Computed values

Q: What does HSE give for Mg₃Sb₂ (No. 122)?
A: The calculated least direct gap is 1.69 eV.

Task: estimate the r²SCAN result for HfTa3B8 (P6/mmm).
Answer: density 12.05 g/cm³, energy above competing phases 44 meV/atom, cohesive energy 7.43 eV/atom and states at Fermi level 0.27 per eV per atom

Q: What does r²SCAN give for HoBeB₄ (No. 65)?
A: The phonon-limited resistivity at 300 K along the best direction in r2SCAN is 5.97 μΩ cm, the ratio of the highest to the lowest resistivity by direction in r2SCAN is 4.96, the phonon-limited resistivity at 77 K by Ziman's formula in r2SCAN is 0.55 μΩ cm, the rise of the phonon-limited resistivity with temperature at 300 K is 0.532 % per K, the Drude lifetime of the electrons at 300 K in r2SCAN is 17.6 fs and the plasma energy in r2SCAN is 4.85 eV.

Task: estimate the r2SCAN+rVV10 result for ZnGaSbTe (No. 160).
Answer: density 5.63 g/cm³, energy above competing phases 25 meV/atom and cohesive energy 2.85 eV/atom

Task: estimate the r²SCAN result for Sr₂Rh₄IrB₄ (No. 69).
Answer: energy of formation -0.7 eV per atom

Q: What does r²SCAN give for Na₂Ba₂O (No. 194)?
A: The net moment is 0.0 μB per atom.

Q: What does r2SCAN+rVV10 give for Sr₃Pd₂O₅ (No. 71)?
A: The net moment is 0.0 μB per atom.

Task: estimate the r²SCAN result for the Ta₂Ni₃Si(101̄3) surface (No. 194).
Answer: surface energy 2.8 J/m²